Measurements on unstrained GeSe2 (amorphous) find an optical gap of 2.2 eV (optical absorption). At the rVV10 level, 1T-GeSe2 (P-3m1) (on the lattice of SnSe2) shows a computed band gap of 0.00 eV. According to DFT-PBEsol, ordered Mg0.25Zn0.75O (#160) has a unit cell dimension a of 3.229 Å, a cell length c of 31.49 Å, a mass per unit volume of 4.982 g cm⁻³ and a mean nearest-neighbour (NN) spacing of 1.971 Å. At the GLLB-SC level, cubic barium stannate (uniaxial ε_[001] = -1.5%, ε⊥ = 0) (remark: doubtful) shows a directional harmonic mean hole mass ⟨1/mh*⟩⁻¹ of 1.269 m₀. At the DFT-PBE level, SrSnTi2O6 (Fm-3m) shows a B0 of 173 GPa. According to DFT-PBE, Mg3CO (Cmme) (at 8 GPa) has a unit cell dimension a of 7.141 Å, a b-axis lattice constant of 7.278 Å, a cell length c of 4.982 Å, a mass per unit volume of 2.589 g cm⁻³, a mean nearest-neighbour (NN) spacing of 2.150 Å and a shortest O–X distance (X in the first shell) of 2.211 Å. According to PET-MAD-S 1.6 (machine-learned potential), D022 niobium trialuminide (#139) has a wavenumber of the lowest-lying optical phonon at the Brillouin zone centre (negative if imaginary) of 182.5 cm-1. According to MACE-MPA-0 (machine-learned potential), AlBe3 (#187) (remark: doubtful: it relaxed to a cell whose proportions differ from the given one's by over 8%) has a cell volume per atom of 10.2 Å³/atom. According to SevenNet-l3i5 (machine-learned potential), Al3NiRu (#107) has an elastic stiffness constant C44 of 45.27 GPa, a VRH Poisson's ratio of 0.368, a polycrystalline longitudinal sound velocity of 5.758 km/s, a shear sound speed (polycrystalline) of 2.628 km/s and a θD^el of 371.5 K. At the r2SCAN+rVV10 level, BaNdO5V2 (#123) shows a computed band gap of 0.00 eV. When NbC (Fm-3m) is measured, the density is 7.788 g/cm³ and a = 4.47 Å (298 K). At the DFT-PBEsol level, cubic niobium carbide shows a mass per unit volume of 7.926 g cm⁻³, a mean nearest-neighbour (NN) spacing of 2.223 Å, a unit cell dimension a of 4.447 Å and an average distance from the Nb site to its 6 nearest neighbors of 2.223 Å. At the rev-vdW-DF2 level, WMo2ReS8 (Pmm2) (-2.4% uniaxial strain along [010]) shows a unit cell dimension a of 3.162 Å, a b-axis lattice constant of 12.04 Å, a cell length c of 5.497 Å, a mass per unit volume of 6.496 g cm⁻³, a mean nearest-neighbour (NN) spacing of 2.402 Å and a shortest W–X distance (X in the first shell) of 2.409 Å. As measured, LuAlO3 (hexagonal) has a static permittivity of 10 (film, accumulation capacitance). According to DFT-PBEsol, LuAlO3 (LuAP) (#161) (under biaxial strain of +1.6% in the (0001) plane, other dimensions fixed) has a total (electronic + ionic) dielectric constant of 20.3.